At the LAK on r2SCAN geometries level, an O atom (bonded to 2 Ga and 1 Zn; 3.21 Å from the defect) at interstitial H (charge -1; as H on metal; nearest metals Ga at 1.6 Å, Zn at 1.8 Å, Zn at 2.5 Å, Ga at 2.6 Å and Zn at 2.7 Å) in amorphous InGaZnO4 (cooled at 3 K/ps) (remark: such values missed their lab check; a learned potential made the glass; usually not the lowest form at this charge) shows a nuclear quadrupole coupling constant C_Q of ¹⁷O of 5.37 MHz.